{"formula": "reduced-density amorphous InGaZnO4 (ρ = 4.75 g cm⁻³)", "case": "O atom (neighbours Zn at 1.94 Å (which has 4 O), Zn at 1.95 Å (4 O), Zn at 2.04 Å (4 O), In at 2.23 Å (3 O); 3.5 Å from the defect) at an O vacancy holding one H (charge -1; as H on metal; the missing O was bonded to 1 In, 1 Ga and 1 Zn; nearest metals In at 1.7 Å, Zn at 1.8 Å, Ga at 2.3 Å, In at 3.7 Å and In at 4.2 Å)", "xc": "DFT-r2SCAN", "remark": "such values missed their lab check; a learned potential made the glass; metals trap two of the electrons, and in HSE06 such forms are almost never as stable as charge +1", "electric quadrupole coupling constant C_Q of the O-17 nucleus [MHz]": -2.10, "electric field gradient asymmetry parameter": 0.15}